When the W interstitial (Wᵢ) in monoclinic As₂Se₃ in C2/m is calculated with DD-RSH-CAM (remark: a lower state may be missing; spin-orbit coupling matters here, and is left out; less sure for a partly filled d or f shell; a charge may not be stable; this method missed its lab check), the (2+/+) CTL above the VBM is 0.55 eV, the (2+/+) CTL below the CBM is 0.38 eV, the (+/0) CTL above the VBM is 0.57 eV, the (+/0) CTL below the CBM is 0.37 eV, the (0/2-) CTL above the VBM is 0.92 eV and the (0/2-) CTL below the CBM is 0.01 eV.

When an adjacent V_Mo–H_ad pair in a free-standing 2H-MoSe₂ monolayer is calculated with r2SCAN+rVV10 + spin-orbit coupling (remark: such values missed their lab check), the (-/2-) CTL above the VBM is 1.74 eV, the (-/2-) CTL below the CBM is -0.28 eV and the ε(-1/-2) vs. vacuum is -3.74 eV.

When the I adatom defect in free-standing monolayer WS₂ (2H phase) is calculated with r2SCAN+rVV10 + spin-orbit coupling (remark: such values missed their lab check), the (+/0) CTL above the VBM is -0.35 eV, the (+/0) CTL below the CBM is 2.06 eV, the ε(+1/0) vs. vacuum is -6.08 eV, the (0/-) CTL above the VBM is 1.21 eV, the (0/-) CTL below the CBM is 0.50 eV and the ε(0/-1) vs. vacuum is -4.51 eV.

When Mo-site Au in free-standing 2H-MoTe₂ single layer is calculated with dielectric-dependent range-separated hybrid r2SCAN (remark: the defect holds the carrier little better than the perfect sheet does; such values missed their lab check), the (-/2-) CTL above the VBM is 1.84 eV, the (-/2-) CTL below the CBM is 0.06 eV and the ε(-1/-2) vs. vacuum is -3.56 eV.

We ran HSE06 on Na adsorbed on free-standing monolayer 1T-SnS₂ (remark: depends on the cell's size; such values missed their lab check) and found that its (0/-) CTL above the VBM is 2.68 eV, its (0/-) CTL below the CBM is -0.16 eV and its ε(0/-1) vs. vacuum is -4.76 eV.

We ran r2SCAN+rVV10 + spin-orbit coupling on S-site In in free-standing 2H-MoS₂ single layer (remark: such values missed their lab check) and found that its (+/0) CTL above the VBM is 0.48 eV, its (+/0) CTL below the CBM is 1.25 eV, its ε(+1/0) vs. vacuum is -5.65 eV, its (0/-) CTL above the VBM is 1.48 eV, its (0/-) CTL below the CBM is 0.25 eV and its ε(0/-1) vs. vacuum is -4.65 eV.

We ran r2SCAN+rVV10 with HSE06 band edges on Sn on Hf's site in 1T-HfS2 in P-3m1 (remark: a charge may not be stable) and found that its (0/-) CTL above the VBM is 1.51 eV, its (0/-) CTL below the CBM is 0.35 eV, its (-/2-) CTL above the VBM is 1.64 eV and its (-/2-) CTL below the CBM is 0.22 eV.

When the Pt interstitial (Ptᵢ) in alpha-Al₂O₃ in R-3c (charge-state-specific ground-state geometry) is calculated with r2SCAN (remark: not checked against measurements), the (+/0) CTL above the VBM is 3.16 eV, the rate of change with pressure of ET − EV for the (+1/0) level is 21 meV/GPa and the d[EC − ε(+1/0)]/dP is 28 meV/GPa.